At the DFT-LDA level, MgCdZnS3(010) (Imm2) (7.9 Å film) shows an ionization potential of 6.36 eV.
According to DFT (r2SCAN), a neutral vacant Zn site (Vac_{Zn}) (site 2 of 3) in MgHgZn3Te5 (Cm) (30-atom cell, from the pure elements) (remark: doubtful) has a defect formation energy of 2.70 eV.
According to DFT (r2SCAN), a neutral vacant Y site (Vac_{Y}) in Y3RuGa3Ge2 (P31m) (27-atom cell) has a mean outward shift of the defect site's first shell of neighbours of -0.044 Å and a largest shift of a host atom of 0.108 Å.
According to PET-OMat-S (machine-learned potential), NiCu5(10-10) (P-3m1) (8.7 Å film) has a surface energy of 1.75 J/m².
At the hybrid DFT (HSE06) level, SbGaS2Te (Cc) (remark: doubtful) shows a mean electron mass of 0.63 electron masses.
At the DFT-LDA level, a Mn atom occupying a Cu lattice site (Mn_{Cu}) in Cu2ZnSnS4 (I-42m) (1 in 8) (remark: doubtful: it includes the strain energy of another functional's geometry) shows a substitution energy of 0.75 eV.
At the DFT-LDA level, neutral antisite Ge on the Y sublattice (Ge_{Y}) in YGe (C2/c) (32-atom cell, Ge-rich) (remark: doubtful: it includes the strain energy of another functional's geometry) shows a defect formation energy of 1.18 eV.
According to DFT (PBEsol), a C atom occupying a B lattice site (C_{B}) in Ti2TaB6 (P6/mmm) (1 in 18) (remark: doubtful) has a substitution energy of 1.99 eV.
According to HSE12s, CaPtSn(10-10) (P-62m) (12.7 Å film) (remark: doubtful: it includes the strain energy of another functional's geometry) has a surface energy of 0.95 J/m².
At the DFT-LDA level, S substituting for C in Ti2C (Fd-3m) (6.25% S) shows a density of states within about 0.4 eV of the Fermi level of 0.613 states/eV per atom.
Experimentally, Dy4Ir7Ge6 (Im-3m) has a = 8.322 Å (U4Re7Si6 type). According to DFT (PBEsol), Dy4Ir7Ge6 (Im-3m) has a lattice constant a of 8.289 Å.
According to DFT (PBEsol), TiCo5 (Cmmm) has an energy of formation of -0.17 eV per atom.
At the PBEsol+DMFT level, the (100) surface of Rb2MnHgCl6 (Fm-3m) (10.8 Å film) (remark: not the ground state) shows a largest lasting moment of a d shell in the paramagnet of 4.830 μB and a largest instantaneous moment of a d shell of 4.847 μB.
According to hybrid DFT (HSE06), Y2Ge2Bi (P4/mbm) has a density of states within about 0.4 eV of the Fermi level of 0.428 states/eV per atom.
At the DFT-LDA level, Cd substituting for Ir in IrO2 (P42/mnm) (1 in 8) (remark: doubtful: it includes the strain energy of another functional's geometry) shows a substitution energy of 1.11 eV.
At the HSE12s level, BaB6(311) (Pm-3m) (5.1 Å film) (remark: doubtful: it includes the strain energy of another functional's geometry) shows a surface energy of 2.25 J/m².
According to DFT (r2SCAN), a S atom occupying an I lattice site (S_{I}) (next to 2 Ca and 1 Sr) in a sheet of Sr2CaI6 (1 in 18) has an electron affinity of 5.47 eV.
According to DFT (r2SCAN), CaAuBiSe3(010) (P2_1/m) (4.0 Å film) has an ionization potential of 5.45 eV.
According to r2SCAN+D3(BJ)-ATM, a Nb atom occupying a Sn lattice site (Nb_{Sn}) in Sr2SnO4 (Cmce) (1 in 4) (remark: doubtful: it includes the strain energy of another functional's geometry) has a substitution energy of -2.37 eV.
At the DFT (PBEsol) level, an Al atom occupying a Ga lattice site (Al_{Ga}) in Ti4Ru5Ga (P4/mmm) (1 in 4) shows a density of states within about 0.4 eV of the Fermi level of 0.320 states/eV per atom.
According to DFT (PBEsol), UBiTe (P4/nmm) has an energy of formation of -0.31 eV per atom.
According to r2SCAN+rVV10, a sheet of Sn3O4 (P21/c) (1 layer) has an electron affinity of 2.43 eV.
At the HISS level, Zn substituting for Sn (next to 6 In and 6 Sn) in In7Sn5 (Pmm2) (1 in 15) shows a density of states within about 0.4 eV of the Fermi level of 0.395 states/eV per atom.
According to DFT (r2SCAN), SrNiCu2Ga4 (R-3m) has a volume of 17.1 Å³ per atom.